Crystal; Space group; Case; Method; Result
WSb2S (010); C2/m; thickness t = 7.9 Å; LDA; DOS near EF (about ±0.2 eV) 0.528 states/eV per atom
NbW3Mo8; Cmmm; (010) surface, 14.1 Å film; HSE06; DOS near EF (about ±0.2 eV) 0.570 states/eV per atom
TaMnCo2; Fm-3m; -; r²SCAN; "DOS near EF (about ±0.2 eV) 0.450 states/eV per atom; mean Fermi velocity ⟨vF⟩ 3.755 10⁵ m/s; spin polarisation near the Fermi level 80.48 %; largest atomic spin magnetic moment 3.644 μ_B"
ZrPo; P6_3/mmc; -; PBEsol; DOS near EF (about ±0.2 eV) 0.328 states/eV per atom
TaNi3; R-3m; (0001) surface, 19.2 Å film; r2SCAN+rVV10; DOS near EF (about ±0.2 eV) 0.392 states/eV per atom
FePt2 (110); I4/mmm; thickness t = 9.6 Å; HSE06; "DOS near EF (about ±0.2 eV) 0.325 states/eV per atom; spin polarisation near the Fermi level -19.66 %; largest atomic spin magnetic moment 3.657 μ_B"
Sc2NiGa; -; (110) film, about 9 Å thick (on the ordered crystal's own axes), with Pd for the outermost Ni; HISS; DOS near EF (about ±0.2 eV) 0.506 states/eV per atom
Pt2NiAg; R-3m; -; HSE06; "DOS near EF (about ±0.2 eV) 0.378 states/eV per atom; spin polarisation near the Fermi level -19.21 %; largest atomic spin magnetic moment 1.374 μ_B"
Mg8Ag2In (010); Imm2; thickness t = 21.3 Å; WC; DOS near EF (about ±0.2 eV) 0.384 states/eV per atom
ordered ScSe0.8S0.2 (110); I4/m; thickness t = 12.0 Å; rMS-RPBEl; DOS near EF (about ±0.2 eV) 0.470 states/eV per atom
BaWFeP2 (100); I-4m2; thickness t = 3.8 Å; LDA; "DOS near EF (about ±0.2 eV) 0.791 states/eV per atom; spin polarisation near the Fermi level -5.14 %; largest atomic spin magnetic moment 1.842 μ_B"
Mg2NiAg (110); P4/mmm; thickness t = 19.5 Å; PBEsol; DOS near EF (about ±0.2 eV) 0.445 states/eV per atom
MoPAs (010); Cmc2_1; thickness t = 5.7 Å; PBEsol; DOS near EF (about ±0.2 eV) 0.750 states/eV per atom
Ni3Ge; Pmmn; (001) surface, 8.6 Å film; r²SCAN; DOS near EF (about ±0.2 eV) 0.947 states/eV per atom
Ag3Cu; P4/nmm; -; r2SCAN+D3(BJ)-ATM; DOS near EF (about ±0.2 eV) 0.269 states/eV per atom
HfVSe3Te; Cm; sheet, 2 layers; r2SCAN+D3(BJ); "DOS near EF (about ±0.2 eV) 0.343 states/eV per atom; spin polarisation near the Fermi level 63.17 %; largest atomic spin magnetic moment 1.627 μ_B"